Simulation summary

According to r2SCAN+rVV10, the rubidium manganese cadmium phosphide RbMn2Cd2P3 [#160] has a maximum local magnetic moment of 3.98 Bohr magnetons, a μ_0M_s of 0.00 T and a min(E_non-FM) − EFM of -344 meV per magnetic atom.
According to r2SCAN+rVV10, TlBiSn2S6 [Pmn21] has a magnetization M of 0.00 Bohr magnetons per atom.
According to r²SCAN, B2 CoTi [#221] has a maximum local magnetic moment of 1.41 Bohr magnetons, a μ_0M_s of 0.39 T, an absolute DOS spin polarization at EF of 66 % and a min(E_non-FM) − EFM of 88 meV per magnetic atom.
At the r²SCAN level, the sodium barium palladium hydride NaBaPdH3 [#194] shows an ε∞ (r2SCAN) of 5.51.
According to r²SCAN, the Sc-Hg-Al compound Sc2HgAl [#225] has a maximum local magnetic moment of 0.07 Bohr magnetons, a μ_0M_s of 0.03 T, an absolute DOS spin polarization at EF of 16 % and a min(E_non-FM) − EFM of 0.0 meV per magnetic atom.
According to r2SCAN fit to orders, the potassium copper chromium sulfide KCuCr2S4 [#5] (transition: Curie) has a mean-field Curie temperature from energy mapping of 176 K, a paramagnetic Curie temperature θp by total-energy mapping of magnetic orders of 176 K and a magnon bandwidth from energy mapping of 51 meV.
At the r²SCAN level, the manganese nickel beryllium silicide Mn4Ni3Be3Si2 [#187] shows a maximum local magnetic moment of 3.67 Bohr magnetons, a μ_0M_s of 0.00 T, an absolute DOS spin polarization at EF of 0.0 % and a min(E_non-FM) − EFM of -7 meV per magnetic atom.
According to r²SCAN, Al3H2La2Si [#44] has a heat of formation of -0.54 eV atom⁻¹.
At the PBEsol, harmonic level, C2TeY2 [#12] shows a lowest Γ-point optical phonon frequency (PBEsol, negative if imaginary) of 107 cm⁻¹, a GGA-PBEsol frequency of the top Gamma-point phonon excluding the LO shift of 1502 cm⁻¹, a PBEsol-calculated frequency of the lowest-lying cell-doubling phonon (negative for an unstable mode) of 59 cm⁻¹, a most negative phonon frequency (PBEsol, 0 if no imaginary modes) of 0 cm⁻¹, a PBEsol highest phonon frequency ω_max of 1502 cm⁻¹ and a PBEsol mean phonon frequency ⟨ω⟩ of 303 cm⁻¹.
At the r²SCAN level, Ge4LiP3 [#38] shows a heat of formation of -0.15 eV atom⁻¹.
According to r²SCAN, the Eu-Pt compound Eu3Pt2 [#148] has a magnetization M of 4.26 Bohr magnetons per atom.
According to r²SCAN, the rubidium ruthenium oxide Rb3Ru2O8 [#166] (remark: the magnetic order is undecided) has a maximum local magnetic moment of 0.59 Bohr magnetons, a μ_0M_s of 0.15 T, an absolute DOS spin polarization at EF of 100 % and a min(E_non-FM) − EFM of 1 meV per magnetic atom.